Simulation summary

GGA-PBEsol run on Mg2SiGeO6 [P1] (remark: doubtful: it relaxed to a cell whose proportions differ from the given one's by over 8%) finished: orientationally averaged effective hole mass (harmonic average) = 1.456 mₑ
r2SCAN meta-GGA run on LiLa2O3H [Immm], +1.5% shear strain between [100] and [010] finished: orientationally averaged effective hole mass (harmonic average) = 0.975 mₑ, E_strained − E_unstrained = 0.562 meV per atom, shear component of the stress tensor = 0.947 GPa
DFT-LDA run on MgNa2SnS4 [P-42m], using the MgAg2SnS4 cell parameters (remark: doubtful) finished: orientationally averaged effective hole mass (harmonic average) = 2.198 mₑ
mBJ run on thortveitite-type In2Ge2O7 [C2/m] finished: orientationally averaged effective hole mass (harmonic average) = 1.998 mₑ